Simulation summary

monoclinic BrHg2NaO2 (C2/c, No. 15) was studied in DFT-HSE06, where its calculated energy band gap equals 2.7 eV.
Within DFT-PBE, tetragonal CoGe2Ta6 (I422, No. 97) is found to have a D_calc of 14.37 g/cm3, a decomposition energy ΔE_d (compound minus competing phases) of 21 meV per atom, an atomisation energy per atom of 7.14 eV atom⁻¹ and a density of states at the Fermi level of 0.81 per eV per atom.